Simulation summary

| Crystal | Space group | Case | Theory | Calculated Eg [eV] | lab value |
|---|---|---|---|---|---|
| Mo3W5 | Pmm2 | on the lattice of Nb3W5 | BLYP | 0.00 | - |
| tetragonal hafnium oxide | - | -2.4% isotropic strain within the (001) plane | DFT-HSE06 | 6.41 | unstrained HfO2 (phase not stated): band gap = 5.6 eV |